LDA gives GeLi2S2Se2Zn [Fmm2] a computed band gap of 1.16 eV.